Within r²SCAN, monoclinic Ba₂Bi₂O₇ (space group C2/m) (-3.6% (010) biaxial strain, out-of-plane dimension fixed) is found to have an average nearest-neighbor distance of 2.084 angstrom, a smallest first-neighbour distance of barium of 2.500 angstrom and a maximum first-shell Ba–neighbour separation r_max of 2.687 angstrom.
NbTa8 (space group I4/mmm) (on the lattice of NbW8) was studied in r²SCAN, where its average nearest-neighbor distance equals 2.752 angstrom and its mean distance d_avg of the 8 nearest atoms from the Ta site equals 2.760 angstrom.
cubic ZnN₂O₆ (space group Pa3̄) ([110] axis strained by -2.4%, remaining dimensions unchanged) was studied in GGA-PBEsol, where its average nearest-neighbor distance equals 1.350 angstrom, its smallest first-neighbour distance of oxygen equals 1.257 angstrom and its maximum first-shell O–neighbour separation r_max equals 1.259 angstrom.
hexagonal WMo₃S₄Te₄ (space group P6̄m2) (shear strain of +2.25% between the [112̄0] and [11̄00] directions) was studied in r2SCAN+D3(BJ), where its average nearest-neighbor distance equals 2.558 angstrom, its smallest first-neighbour distance of molybdenum equals 2.430 angstrom and its maximum first-shell Mo–neighbour separation r_max equals 2.697 angstrom.
Within r²SCAN, orthorhombic Fe₂Co₂Pd₄As₃P (space group Fmm2) (shear strain of +2.4% between the [010] and [001] directions) is found to have an average nearest-neighbor distance of 2.279 angstrom, a smallest first-neighbour distance of phosphorus of 2.177 angstrom and a maximum first-shell P–neighbour separation r_max of 2.315 angstrom.
Zr4VMo5Ir2 (space group Amm2) (+1.2% shear strain between [100] and [001]) was studied in r²SCAN, where its average nearest-neighbor distance equals 2.712 angstrom, its smallest first-neighbour distance of zirconium equals 2.985 angstrom and its maximum first-shell Zr–neighbour separation r_max equals 3.462 angstrom.
RhCu2 (space group Cmcm) (on the lattice of NiCu2) was studied in r²SCAN, where its average nearest-neighbor distance equals 2.477 angstrom and its mean distance d_avg of the 12 nearest atoms from the Rh site equals 2.506 angstrom.
cubic ThRhAs (space group F4̄3m) (at the lattice parameters of ThRhSb) was studied in r²SCAN, where its average nearest-neighbor distance equals 2.903 angstrom and its mean distance d_avg of the 4 nearest atoms from the As site equals 2.903 angstrom.
Within r²SCAN, tetragonal MnCoPd₂Cu₈ (space group I4mm) (at the lattice parameters of MnCoPd₂Ni₈) is found to have an average nearest-neighbor distance of 2.494 angstrom and a mean distance d_avg of the 12 nearest atoms from the Cu site of 2.519 angstrom.
Within r²SCAN, monoclinic CoNiAgSb₄ (space group C2/m) (+1% (010) biaxial strain, out-of-plane dimension fixed) is found to have an average nearest-neighbor distance of 2.654 angstrom, a smallest first-neighbour distance of cobalt of 2.584 angstrom and a maximum first-shell Co–neighbour separation r_max of 2.859 angstrom.
Within HSE, tetragonal Ca₃Sc₂O₆ (space group I4/mmm) (at the lattice parameters of Sr₃Sc₂O₆) is found to have an average nearest-neighbor distance of 2.132 angstrom and a first-shell ⟨d⟩ at the Ca site of 2.547 angstrom.
Within r²SCAN, cubic Cu₃Ge (space group Pm3̄m) (shear strain of +1.5% between the [001] and [110] directions) is found to have an average nearest-neighbor distance of 2.584 angstrom, a smallest first-neighbour distance of germanium of 2.584 angstrom and a maximum first-shell Ge–neighbour separation r_max of 2.612 angstrom.
Within r²SCAN, K2ZnSe2 (space group Ibam) (on the lattice of K2MnSe2) is found to have an average nearest-neighbor distance of 2.850 angstrom and a mean distance d_avg of the 4 nearest atoms from the Zn site of 2.509 angstrom.
Zr3TiCo4Ge4 (space group Pm) (+2.4% uniaxial strain along [100], other dimensions held) was studied in r²SCAN, where its average nearest-neighbor distance equals 2.485 angstrom, its smallest first-neighbour distance of zirconium equals 2.687 angstrom and its maximum first-shell Zr–neighbour separation r_max equals 3.489 angstrom.
cubic HfRh₃B (space group Pm3̄m) (at the lattice parameters of LaRh₃B) was studied in GGA-PBEsol, where its average nearest-neighbor distance equals 2.287 angstrom and its mean distance d_avg of the 12 nearest atoms from the Hf site equals 2.987 angstrom.
monoclinic CsFeI₂Br (space group C2/m) (collinear up-up-down state) was studied in GGA-PBEsol, where its average nearest-neighbor distance equals 2.743 angstrom.